First-principles data

Crystal	Symmetry	Method	Result
MgNi$_3$O$_4$	Pm$\bar{3}$m	r²SCAN+U	theoretical direct gap E$_g$^dir 3.99 eV
LaSb$_3$F$_{12}$	Cm	DFT-HSE06	theoretical direct gap E$_g$^dir 6.54 eV
KBH$_4$	F$\bar{4}$3m	DFT-r2SCAN	theoretical direct gap E$_g$^dir 6.69 eV
Cs$_5$Co$_2$O$_7$	Cmce	r²SCAN+U	theoretical direct gap E$_g$^dir 1.01 eV
Cd3AsAt3	Pmm2	r²SCAN+rVV10	theoretical direct gap E$_g$^dir 1.01 eV
Na13Ni7O20	P1	r²SCAN+U	theoretical direct gap E$_g$^dir 0.50 eV
Zn$_2$Hf$_3$Ta$_2$O$_{13}$	P1	DFT-HSE06	theoretical direct gap E$_g$^dir 5.10 eV; mass density 9.36 g cm⁻³; E$_{compound}$ − E$_{competing}$ phases 78 meV per atom
CsLiLu2Se4	R-3m	DFT-HSE06	theoretical direct gap E$_g$^dir 3.26 eV